We ran DFT-r2SCAN on a (100)-oriented orthorhombic Ti5Sn surface (Cmmm) (6.0 Å thin film) and found that its surface energy is 1.82 J m⁻².
We ran r²SCAN+SOC on trigonal ScPd2AgGa2 (P-3m1) and found that its DOS near EF (about ±0.4 eV) is 0.424 states/eV per atom.
When the (001) surface of AuAg (Pmma) (15.0 Å film) is calculated with DFT (LDA) (remark: doubtful), the DOS near EF (about ±0.2 eV) is 0.291 states/eV per atom.
When a neutral Cd vacancy (site 3 of 4) in MgCd4S3Se2 (P1) (30-atom cell) is calculated with DFT-PBEsol (remark: doubtful: the moment doesn't fit the electron count, so bands are partly filled on this k-mesh), the total spin magnetic moment of the cell is 0.916 μB and the maximum local spin moment is 0.223 μB.